Simulation summary

* silicon, Ge-vacancy complex, most stable configuration of each charge state: DFT-HSE06 (remark: the spin is unsure; a charge isn't stable at this strain) change in formation energy at -2% biaxial strain in the (001) plane in the most favourable orientation (charge -1, Fermi level at the valence band top) -813 meV